Computed values

[DFT-PBEsol] V, (110) slab, about 11 Å thick, with W for the outermost V: mean density of states in a window of roughly ±0.2 eV centred on EF = 1.010 states/eV per atom
[AM05] WMoSi4 (Cmmm), (010) surface plane, 15.7 Å film: mean density of states in a window of roughly ±0.2 eV centred on EF = 0.327 states/eV per atom